With r2SCAN+rVV10, we obtain for YAlBN3 [P3m1] a lowest ω_opt(Γ) (< 0 if imaginary) of -232.7 cm^-1.
With PBE+D3(BJ), we obtain for trigonal tellurium [P3221] a lowest ω_opt(Γ) (< 0 if imaginary) of 82.26 cm^-1.